First-principles data

Formula & Symmetry & Case & Method & Cell volume per atom [Å³/atom] \\
\hline
GaInN2 & Cm, #8 & +0.5% [001] uniaxial strain & SevenNet-l3i5 (machine-learned potential) & 13.9 \\
Ag2CuIn & P3m1, #156 & under biaxial strain of -1.5% in the (0001) plane & DFT-PBEsol & 16.7 \\
HgZnSSe & R3m & - & optB88-vdW & 24.5 \\
NiO3Sc & P4mm, #99 & 4.5 GPa & DFT-PBEsol & 10.1 \\
SnZnTe2 & R-3m & at 3 GPa & DFT-PBEsol & 25.2 \\
As4Ga5InSb2 & Pm, #6 & - & DFT-PBEsol & 25.5 \\
CuPt-ordered AsGa2P & - & - & GFN1-xTB (tight binding) & 23.2 \\
CdGeO2 & P4/nmm, #129 & - & r2SCAN+rVV10 & 14.3 \\